Within HSE06, the (100) surface of Ni<sub>5</sub>Sn (space group #65) (thickness t = 3.7 Å) (remark: doubtful) is found to have a total magnetic moment per atom of 0.7 Bohr magnetons per atom.